Crystal, Symmetry, Case, Method, Remark, Substitution energy [eV]
MoRu4Ni3, Pmm2, "Mn_Ru center (next to 4 Mo, 4 Ni and 4 Ru), 1/16 substitution", DFT-PBEsol, -, 0.0
LaPtAuGa2, Cmme, "Ir_Pt center, 1/6 substitution", DFT-PBEsol, -, 0.9
BaLaO, P4/nmm, "S_O center, 1/8 substitution", DFT-r2SCAN, -, 3.7
Ta3Al2C, P4132, "Si substituting for Al, 1 in 8", BLYP, doubtful: it includes the strain energy of another functional's geometry, 0.8
YPt6B2, P-31m, "Ga_B center, 1/6 substitution", DFT-r2SCAN, -, 1.5
Hf3Ta4C7, P-1, "Zr_Hf center (site 2 of 2), 1/6 substitution", DFT-r2SCAN, -, 0.1
WMoSTe3, Cm, "I_Te center (site 1 of 3), 1/12 substitution", rVV10, doubtful: it relaxed to a cell whose proportions differ from the given one's by over 8%, 0.3
Zr2GaSb3, P-4m2, "Zn substituting for Ga, 1 in 4", GAM, -, 0.6
HfZr3Ta2N6, Cm, "Cl_N center (next to 2 Hf, 2 Ta and 2 Zr), 1/18 substitution", DFT-HSE06, doubtful: it includes the strain energy of another functional's geometry, 5.1
YFe2Ge2, I4/mmm, "Al_Fe center, 1/10 substitution", DFT-PBEsol, -, 0.3
NiSi, Pmmn, "Mn_Si center, 1/16 substitution", DFT-HSE06, doubtful: it relaxed to a cell whose proportions differ from the given one's by over 8%, 0.5
IrNiSi, F-43m, "Ga_Si center, 1/8 substitution", PET-OMat-S (machine-learned potential), -, 1.6
Ba3GaO5, I4/mcm, "F substituting for O (14-fold site), 1 in 20", r²SCAN+D3(BJ), -, -4.2
Hf2Zr2S3Se5, P1, "As substituting for Se (site 4 of 5), 1 in 10", r²SCAN+D3(BJ), -, 2.3
LiSb3O8, P21/c, "Pd_Li center, 1/4 substitution", DFT (LDA), doubtful: it includes the strain energy of another functional's geometry, 4.6
NbW2MoS8, Pmm2, "Fe_W center (site 2 of 2), 1/4 substitution", PET-OMat-S (machine-learned potential), doubtful: it includes the strain energy of another functional's geometry, 2.5
Mg2Pt9Sb, P4/mmm, "Li_Mg center, 1/8 substitution", DFT-PBEsol, -, 0.9
ordered SnS1.5Te0.5, P3m1, "Al_Sn center (next to 3 S and 3 Te), 1/8 substitution", r²SCAN+D3(BJ), -, -1.5
CrSiTe3, R-3, "Ge_Si center, 1/6 substitution", SCAN, doubtful: it includes the strain energy of another functional's geometry, 0.1
Mg2ZnSb2, P3m1, "Ga_Zn center, 1/9 substitution", DFT (LDA), doubtful: it includes the strain energy of another functional's geometry, 0.1
MAX-phase Nb2GaC, -, "Mg_Ga center, 1/8 substitution", DFT-HSE06, -, 1.1
Ti3MnRh2, P4/mmm, "W_Ti center (14-fold site), 1/12 substitution", DFT-HSE06, -, 1.9
ordered Sn0.2Ge0.8, C2/m, "Sb_Sn center, 1/6 substitution", DFT-r2SCAN, -, 0.2
ordered In0.625Ga0.375P, P1, "Sn_In center (site 1 of 5), 1/10 substitution", DFT-HSE06, doubtful, 1.6
AgCu2Al4, I4mm, "Mn_Cu center (next to 8 Al and 4 Cu), 1/10 substitution", DFT-PBEsol, -, 0.1
ordered As2S1.5Te1.5, -, "Se_Te center (6-fold site) in a sheet, 1/6 substitution", PBEsol+D3(BJ), doubtful: it includes the strain energy of another functional's geometry, -0.5
Nb2Pd9In, P4/mmm, "Pt_Pd center (site 4 of 4), 1/18 substitution", OFR2, doubtful: it includes the strain energy of another functional's geometry, -0.3
KAuC2, P4/mmm, "Hg_Au center, 1/8 substitution", PET-OMat-S (machine-learned potential), -, 0.9
HfSTe, P-3m1, "Sb_Te center, 1/8 substitution", optB88-vdW, doubtful: it includes the strain energy of another functional's geometry, 1.3
Ca2Pd2Ag, C2/m, "Cu_Ag center, 1/6 substitution", DFT-r2SCAN, -, 0.2
Co, Fm-3m, "Hf_Co center, 1/27 substitution", vdW-DF-cx, doubtful: it includes the strain energy of another functional's geometry, -0.1
La6Pd13Zn4, Im-3m, "Co_Pd center (6-fold site), 1/26 substitution", DFT-r2SCAN, -, 1.9